Computed values

| Formula | System | Functional | Remark | Co 2p3/2 binding energy (referenced to the Fermi level, calibrated to one measured line) [eV] |
|---|---|---|---|---|
| clean Pt(111) surface | Co atom (in C6H5CoO; bonded to 6 C, and to 2 Pt of the surface) of the adsorbed product of the step CoCp(CO)2 → Co(C5H5)(CO)* + CO*, surface coverage 0.94 nm⁻² | r2SCAN ΔSCF on r2SCAN+rVV10 geometries | its lab check passed, but had no case like this; not fully relaxed in its magnetic state; its calibration, in a metal, may not carry over; the product may have lower forms; less sure for a transition metal in a compound | 778.63 |